Simulation summary

| crystal | case | functional | remark | Arrhenius activation energy of the reaction from the adsorbed state at 250 °C [eV] | log10 of the prefactor of the reaction from the adsorbed state in s⁻¹ at 250 °C | common logarithm of the forward reaction rate coefficient (per second, from the adsorbed state) at 250 °C | log10 k_r (reverse reaction, k_r in s⁻¹) at 250 °C | log10 of the probability of reaction per gas-surface collision at 250 °C |
|---|---|---|---|---|---|---|---|---|
| amorphous SiO2 with a methylated surface, used as a model of SiOCH, having 2.8 Si-CH3 and 1.4 OH per square nanometer | reaction O-H* + SiMe2Cl2 → O-SiMe2Cl* + HCl (SiMe2Cl2 = dichlorodimethylsilane), 1.45 nm² surface unit cell, gas-phase pressure of 10 Pa | transition-state theory on r2SCAN+rVV10 | this method missed its lab check on sticking probabilities; one patch of a glass that a learned potential made; the slab may have a lower form | 1.11 | 11.6 | 0.9 | -1.1 | -10.8 |